a free-standing (100) film of 6 cation layers cut from monoclinic (P21/c) Hf0.5Zr0.5O2, Hf and Zr in alternate planes, with 2 × (O replaced by NH) on each face per 27 Å² cell
functional: LDA on r2SCAN+rVV10 geometries
remark: not checked against measurements; sensitive to the arrangement of H
magnitude of the difference between its faces' vacuum levels: 0.00 eV

a free-standing (010) film of 10 cation layers cut from β (C2/m) Ga2O3, indexed on a 12.2 × 3.0 × 5.8 Å cell, with 3 HF taken up on each face per 69 Å² cell
functional: LDA on r2SCAN+rVV10 geometries
remark: not checked against measurements; sensitive to the arrangement of H
magnitude of the difference between its faces' vacuum levels: 0.00 eV

unsupported c-HfO2(111) film (P-43m, 5 cation layers), HF adsorbed on both faces, 1 per 44 Å² on each
functional: r2SCAN on r2SCAN+rVV10 geometries
remark: not checked against measurements; the film left that phase as it relaxed, and what it became depends on the search; sensitive to the arrangement of H
magnitude of the difference between its faces' vacuum levels: 0.00 eV

vacuum-separated ZrO2 (101) slab containing 5 cation planes and constructed from the tetragonal structure (space group P42/nmc), indices for (a, b, c) = (3.6, 3.6, 5.2) Å, 1 HF(ads) per 45 Å² on each side
functional: LDA on r2SCAN+rVV10 geometries
remark: not checked against measurements; sensitive to the arrangement of H
magnitude of the difference between its faces' vacuum levels: 0.01 eV

wurtzite AlN (10-10) slab model (space group P63mc, 6 cation layers, no substrate), 2×1 supercell, 2 HF adsorbed on each surface per 31 Å² cell
functional: r2SCAN+rVV10
remark: not checked against measurements; sensitive to the arrangement of H
magnitude of the difference between its faces' vacuum levels: 0.01 eV
change in ionisation energy from the bare film (from the bulk band edge, mean of both faces): 2.22 eV

free-standing rock-salt (Fm-3m) MgO(110) slab with 10 cation layers, 2×2 supercell, 2 HF adsorbed on each surface per 50 Å² cell
functional: r2SCAN on r2SCAN+rVV10 geometries
remark: not checked against measurements; sensitive to the arrangement of H
magnitude of the difference between its faces' vacuum levels: 0.00 eV

freestanding (001)-oriented rutile TiO2 (P42/mnm) film 10 cation layers thick, 2×2 supercell, 2 NH3 adsorbed on each surface per 84 Å² cell
functional: LDA on r2SCAN+rVV10 geometries
remark: not checked against measurements; sensitive to the arrangement of H
magnitude of the difference between its faces' vacuum levels: 0.00 eV

free-standing α-Al2O3(01-12) slab (corundum, R-3c) with 8 cation layers, indices for (a, b, c) = (4.8, 4.8, 13.0) Å, 1 H2O(ads) per 24 Å² on each side
functional: r2SCAN on r2SCAN+rVV10 geometries
remark: not checked against measurements; sensitive to the arrangement of H
magnitude of the difference between its faces' vacuum levels: 0.01 eV